DFT results

compound & case & theory & remark & result \\
\hline
gas-phase reaction CH3CH2SH + Si(O)(OSiH3)3 → CH2CH2SH + Si(OH)(OSiH3)3 & second reactant: a molecular model of a non-bridging oxygen, which is an Si-O radical; surface modeled: silica & transition-state theory with Eckart tunneling on PBE0-D3(BJ)//ωB97X-D3(BJ) & not checked against measurements; overstated, as the saddle lies below the reactants & decadic logarithm of the reaction rate constant in cm³ per molecule per second at 100 °C in the high-pressure limit -13.4; decadic logarithm of the reaction rate constant in cm³ per molecule per second at 200 °C in the high-pressure limit -14.1; decadic logarithm of the reaction rate constant in cm³ per molecule per second at 300 °C in the high-pressure limit -14.6; decadic logarithm of the reaction rate constant in cm³ per molecule per second at 400 °C in the high-pressure limit -14.8 \\
surface reaction TaNF$_2$(ads) → TaF$_2$(ads) + N(ads) on ε-TaN(10$\bar{1}$1) with N termination & - & optB88-vdW//rev-vdW-DF2 & the same calculation in rev-vdW-DF2 missed its lab check; the saddle has no imaginary mode on a rigid slab & activation energy (E$_a$) relative to the adsorbed reactant state 1.38 eV \\
an extra Mo atom in amorphous SiO2 with one OH group to six Si & charge 0, mean over cells' lowest sites & HSE06 on r²SCAN geometries & not checked against measurements; the glass is a bond-switching model & solution energy relative to a free molybdenum atom -2.45 eV \\
SiF$_2$N(CH$_3$)$_2$ adsorbed on Si-terminated IrSi(011) (axes b < a < c) & - & optB88-vdW//rev-vdW-DF2 & the same calculation in rev-vdW-DF2 missed its lab check & formation energy w.r.t. CH$_4$(g), NH$_3$(g), SiH$_4$(g), HF(g) and H$_2$(g) -3.66 eV \\
amorphous Al2O3 with 7.2 OH per nm² & surface Al atom (bonded to 5 O, and to O of the adsorbate; 2.0 Å below the adsorbate-free surface's top heavy atom) beside intact adsorbed RuCpEt(CO)2, coverage 0.90 per nm² & r²SCAN on r²SCAN+rVV10 geometries & one small patch, and a learned potential made the glass; the surface is metastable, as it has a lower form & Bader charge on Al in the ground state 2.52 e; Bader charge on Al in the core-hole state, including the charge of the hole 2.97 e \\
amorphous InGaZnO$_4$ & O atom (bonded to 1 In and 3 Zn; to 1 In and 2 Zn without the defect; 2.60 Å from the defect) at interstitial H (charge -1; as H on metal; nearest metals Zn at 1.8 Å, Ga at 1.8 Å, In at 2.1 Å, In at 2.7 Å and Zn at 3.1 Å) & LAK on r²SCAN geometries & such values missed their lab check; a learned potential made the glass; usually not the lowest form at this charge & ¹⁷O quadrupolar coupling constant C_Q -3.31 MHz \\
decomposition of chemisorbed or physisorbed Al(CH$_3$)F to surface-bound Al(CH$_3$) and F on Al/Ni-terminated NiAl(110) & - & rev-vdW-DF2 & this method missed its lab check; the top lies below the separated reactants or products & activation energy (E$_a$) relative to the adsorbed reactant state 0.71 eV \\
amorphous 5:1:3 indium-gallium-zinc oxide & O atom (bonded to 2 In and 1 Zn; 2.81 Å from the defect) at interstitial H (charge -1; as H on metal; nearest metals In at 2.0 Å, In at 2.0 Å, Zn at 2.4 Å, Zn at 2.8 Å and In at 3.6 Å) & LAK on r²SCAN geometries & such values missed their lab check; a learned potential made the glass; usually not the lowest form at this charge & ¹⁷O quadrupolar coupling constant C_Q 5.37 MHz \\